PBE0+SOC gives As4SeS (space group P-1) a calculated energy band gap of 1.2 eV.
HSE06 predicts that Mg$_2$Zn$_3$Al (space group R$\bar{3}$m) (ε$_{biax}$ = +1.6% in the (0001) plane) has a calculated energy band gap of 0.0 eV.
HSE06 gives Be2Mg3Se5 (space group R3m) a calculated energy band gap of 3.7 eV.
r2SCAN gives CoInO$_4$ (space group P2$_1$/c) a calculated energy band gap of 0.0 eV.